First-principles data

[CCSD(T)//ωB97X-D3(BJ)] the gas-phase dissociative ionization e⁻ + SnH2F2 → SnHF2 + H⁺ + 2 e⁻ (remark: not checked against measurements): 0 K thermochemical threshold energy = 16.74 eV
[B2GP-PLYP-D3(BJ)//ωB97X-D3(BJ)] the gas-phase dissociative electron attachment e⁻ + ZnMe(SiH3) → Zn(SiH3) + CH3⁻ (remark: not checked against measurements): 0 K thermochemical threshold energy = 2.99 eV
[ωB97M-V//ωB97X-D3(BJ)] the gas-phase dissociative ionization e⁻ + CF3NF2 → NF2CF2⁺ + F + 2 e⁻, parent molecule: pentafluoromethylamine: 0 K thermochemical threshold energy = 14.03 eV
[ωB97M-V//ωB97X-D3(BJ)] NiPr2⁻ formation from SiH2(NiPr2) by gas-phase DEA with loss of neutral SiH2 (remark: not checked against measurements): 0 K thermochemical threshold energy = 2.07 eV
[ωB97M-V//ωB97X-D3(BJ)] electron-induced loss of a singly charged hydrogen cation from gas-phase SiH3(NC4H8) leaving neutral SiH2(NC4H8) and 2 free electrons, ligand: pyrrolidino (remark: not checked against measurements): 0 K thermochemical threshold energy = 17.24 eV
[r²SCAN-D4//ωB97X-D3(BJ)] the gas-phase dissociative ionization e⁻ + Al(MeCp) → Al + MeCp⁺ + 2 e⁻ (remark: not checked against measurements; a ground state's spin is unsure): 0 K thermochemical threshold energy = 11.64 eV
[B2GP-PLYP-D3(BJ)//ωB97X-D3(BJ)] gas-phase dissociative electron attachment e⁻ + Cu(acac)(CNMe) → Cu(acac)⁻ + CNMe, CNMe: methyl isocyanide, acac: acetylacetonato (remark: not checked against measurements): 0 K thermochemical threshold energy = 1.66 eV
[r²SCAN-D4//ωB97X-D3(BJ)] gas-phase ion-pair formation e⁻ + TiCpF2 → TiF2⁺ + Cp⁻ + e⁻ (remark: not checked against measurements): 0 K thermochemical threshold energy = 10.29 eV
[CCSD(T)//ωB97X-D3(BJ)] gas-phase dissociative ionization e⁻ + SnMeCl → SnCl⁺ + CH3 + 2 e⁻ (remark: not checked against measurements): 0 K thermochemical threshold energy = 9.53 eV
[PBE0-D3(BJ)//ωB97X-D3(BJ)] gas-phase dissociative ionization e⁻ + GeCl2(NHMe2) → GeCl(NHMe2)⁺ + Cl + 2 e⁻ (remark: not checked against measurements): 0 K thermochemical threshold energy = 10.23 eV
[B2GP-PLYP-D3(BJ)//ωB97X-D3(BJ)] gas-phase dissociative ionization e⁻ + Zr(NEt2) → Zr⁺ + NEt2 + 2 e⁻ (remark: not checked against measurements; a ground state's spin is unsure; an atom's spin-orbit lowering may be too small): 0 K thermochemical threshold energy = 10.03 eV
[CCSD(T)//ωB97X-D3(BJ)] the gas-phase dissociative ionization e⁻ + ZrEtCl → ZrCl + C2H5⁺ + 2 e⁻ (remark: not checked against measurements; a ground state's spin is unsure): 0 K thermochemical threshold energy = 11.17 eV
[r²SCAN-D4//ωB97X-D3(BJ)] the gas-phase ion-pair formation e⁻ + GaBr3(CO) → GaBr3⁻ + CO⁺ + e⁻ (remark: not checked against measurements): 0 K thermochemical threshold energy = 12.02 eV
[CCSD(T)//ωB97X-D3(BJ)] gas-phase negative ion formation via e⁻ + GeHF2Cl → GeHFCl⁻ + F (remark: not checked against measurements): 0 K thermochemical threshold energy = 2.64 eV
[r²SCAN-D4//ωB97X-D3(BJ)] gas-phase dissociative ionization e⁻ + Al(tBu)Cl2 → Al(tBu)Cl + Cl⁺ + 2 e⁻ (remark: not checked against measurements): 0 K thermochemical threshold energy = 17.99 eV
[B2GP-PLYP-D3(BJ)//ωB97X-D3(BJ)] the gas-phase dissociative ionization e⁻ + Nb(O)Me2 → NbMe2 + O⁺ + 2 e⁻ (remark: not checked against measurements): 0 K thermochemical threshold energy = 21.61 eV